First-principles data

[RPBE] L1₂ Al3Sc Σ11 (113)[1-10] symmetric tilt grain boundary with Co replacing Al, boundary loaded with 0.9 solute atoms per nm² (remark: not checked against measurements; the solute's site lies off the boundary plane): segregation energy from the same sort of site in bulk Al3Sc (negative if bound) (most stable site) = 0.21 eV